1. ordered CsBr0.5Cl2.5 (100) in P21/m, No. 11: r2SCAN+rVV10 surface formation energy 0.20 J/m²
2. ZrPtGe in F-43m, No. 216, carriers: holes: PBEsol, with the gap widened to HSE06's high-frequency dielectric constant with the band gap corrected to the HSE06 value 16.1, ε_static (Eg widened to the HSE06 value) 19.8
3. In4PH4I5 in P-4, No. 81: r2SCAN+rVV10 mass per unit volume 4.78 g/cc, cohesive energy 2.51 eV/atom
4. TiTa3 in C2/m, No. 12: r2SCAN G 55 GPa, Young's modulus 149 GPa
5. KYHf2N4 in R-3m, No. 166: r2SCAN K0 146 GPa
6. LiW2O6 in P42/mnm, No. 136: r2SCAN mass per unit volume 7.80 g/cc, formation energy ΔEcp relative to the most competing phases 46 meV/atom, cohesive energy 6.13 eV/atom, DOS at EF 0.30 per eV per atom
7. CdIn2GeN4 in I-42m, No. 121: r2SCAN mean atomic volume 14.3 Å^3/atom
8. CuIn3Se5 in P1, No. 1: r2SCAN+rVV10 mass per unit volume 5.55 g/cc, formation energy ΔEcp relative to the most competing phases 4 meV/atom, cohesive energy 3.45 eV/atom
9. ordered SnAs1.5P0.5 in Cm, No. 8: HSE06 enthalpy of formation -0.01 eV/atom
10. SrCd2As2 in P-3m1, No. 164: r2SCAN+rVV10 mass per unit volume 6.04 g/cc, formation energy ΔEcp relative to the most competing phases -92 meV/atom, cohesive energy 2.93 eV/atom
11. Bi7Pt10O24 in P1, (001) surface: PBEsol surface formation energy 0.58 J/m²
12. Cu11CoIn4S16 in P-4m2: r2SCAN+rVV10 (remark: the magnetic order is undecided) magnetic moment 0.07 Bohr magnetons per atom
13. ordered Hg0.5Cd0.5AsP in C2, No. 5: r2SCAN+rVV10 K0 47 GPa
14. Ti2IrCuGe2 in I-42d, No. 122: r2SCAN mean atomic volume 16.5 Å^3/atom
15. Li6BeCl8 in P-42m, No. 111, temperature: 300: Boltzmann equation in PET-MAD, on a structure that the potential relaxed and DFT didn't mean LTC at 300 K (phonon Boltzmann equation, machine-learned force field) 2.54 W/m·K, lattice thermal conductivity (LTC) along the highest-LTC direction, MLFF-based BTE, 300 K 2.79 W/m·K, κL along the lowest-κ direction at 300 K (MLIP, BTE) 2.42 W/m·K, lattice thermal conductivity anisotropy ratio κ_max/κ_min at 300 K (BTE, machine-learned potential) 1.15, direction-averaged LTC in the isotopically pure limit at 300 K (MLP-based phonon BTE) 2.59 W/m·K, mean frequency-normalised phonon linewidth at 300 K from MLIP-based Boltzmann transport 2.70 %
16. SrIr2O7 in Imma, No. 74: r2SCAN mean atomic volume 14.1 Å^3/atom
17. Mg5HgSi (112) in P4/mmm, No. 123: r2SCAN surface formation energy 0.64 J/m²
18. BaPdF4 in Cmc21: HSE06 theoretical band gap 3.81 eV
19. OF2 in Imm2: r2SCAN+rVV10 enthalpy of formation -0.02 eV/atom
20. pyrite-type CdSe2, temperature: 300: r2SCAN+rVV10 κph ∥ c (300 K, BTE, r2SCAN) 1.69 W/m·K
21. In(TeO3)Br in Pnma, No. 62: r2SCAN+rVV10 dn_avg/dP 27.25 10⁻³ per GPa, max. stress optical coefficient (SOC) 18.6 per TPa, max. AOFM for longitudinal acoustic waves 52.30 10⁻¹⁵ s³/kg, maximum Brillouin figure of merit n⁷p²/(ρv) 812 10⁻⁹ m² s/kg
22. TiTaO3N (111) in P21, No. 4: r2SCAN surface formation energy 1.39 J/m²
23. PtVB5P6O26 in P2: HSE06 theoretical band gap 2.11 eV
24. NaBiSe2 in C2/c, No. 15: HSE06 theoretical band gap 1.02 eV